At the r2SCAN level, a neutral N interstitial in PdIn2 (I4/mcm) (24-site supercell) shows a largest displacement magnitude among host-lattice atoms of 0.140 Å.
At the r2SCAN+D3(BJ) level, neutral antisite Se on the S sublattice (site 1 of 2) in TiSn4S2Se8 (P3m1) (60-site supercell) (remark: doubtful: the cells may differ in a second way, such as a distortion that only some of them made, so their differences needn't come from the stated change) shows a largest displacement magnitude among host-lattice atoms of 0.159 Å.
At the r2SCAN level, a neutral native Al interstitial in ordered In0.4Ga0.2Al0.4As (I-4m2) (50-site supercell) shows a largest displacement magnitude among host-lattice atoms of 2.507 Å.
According to r2SCAN+D3(BJ), a neutral native Hf interstitial in HfTe2 (P6_3mc) (24-site supercell) has a largest displacement magnitude among host-lattice atoms of 0.129 Å.